Simulation summary

Formula; Symmetry; System; Theory; Remark; Result
BaLaTe2; R3m; neutral barium interstitial, 28-atom host supercell; DFT-HSE06; -; density of states N(E) averaged over approximately EF ± 0.4 eV 0.469 states/eV per atom
Nb2MoWB2; Pm; -; PET-MAD-S 1.6 (machine-learned potential); -; mean atomic volume 12.9 Å^3/atom
CaMgAu2; P4/mmm; neutral vacancy on the magnesium sublattice, 32-atom host supercell; HSEsol; -; density of states N(E) averaged over approximately EF ± 0.4 eV 0.343 states/eV per atom
CoCu6Al; R-3m; (11-20) surface, 4.0 Å film; PBEsol+DMFT; -; "largest long-lived d-shell local moment in the paramagnetic state 1.328 μB; instantaneous d-shell moment (maximum over sites) 1.718 μB; quasiparticle mass renormalization 3.167"
Rh3PtAl4; P4/mmm; neutral platinum antisite on the aluminum site (next to 8 Rh), 32-atom cell, chemical potentials of the pure elements; rev-vdW-DF2; doubtful: it includes the strain energy of another functional's geometry; formation energy E_f 2.53 eV
Pd3In; Pm-3m; copper-for-palladium substitution, 1 in every 24 substituted; WC; doubtful: it includes the strain energy of another functional's geometry; substitution energy 0.14 eV
Ba2Ti5O9; P4/mmm; -; PBEsol+DMFT; -; "largest long-lived d-shell local moment in the paramagnetic state 0.258 μB; instantaneous d-shell moment (maximum over sites) 1.442 μB"
Y2NiF8; C2/m; -; DFT-PBEsol; -; formation energy -3.43 eV/atom
(001) yttrium chromite surface; Pnma; 5.2 Å thick; DFT-r2SCAN; not the ground state; IP 4.73 eV
rubidium lithium molybdate; P6_3; -; TASK; doubtful; effective mass of electrons 5.51 mₑ
Na2YAgI6; R3; neutral vacancy on the iodine sublattice (3-fold site), 30-atom host supercell; LAK; -; "total spin moment ms of the cell 1 μB; max. atomic spin moment ms 0.201 μB"
Sc7AlN8; Pmmm; neutral vacancy on the nitrogen sublattice (site 3 of 4), 32-atom host supercell; DFT-HSE06; -; "calculated largest spacing between adjacent energy levels near the Fermi level 0.422 eV; calculated energy gap between occupied and unoccupied states 0.000 eV"
(110) LaScGa2 surface; Fm-3m; 5.0 Å thick; DFT (LDA); -; density of states N(E) averaged over approximately EF ± 0.2 eV 1.403 states/eV per atom
Cs2PdHgBr6; I4/mmm; sulfur-for-bromine substitution (next to 1 Pd), 1 in every 24 substituted; WC; -; "total spin moment ms of the cell 1 μB; max. atomic spin moment ms 0.758 μB"
NaAuO2; Cmcm; (100) surface, 5.4 Å film; HISS; -; E_vac − E_CBM 2.92 eV
GeSbTe3; P21/m; -; SOGGA; doubtful: it includes the strain energy of another functional's geometry; formation energy -0.07 eV/atom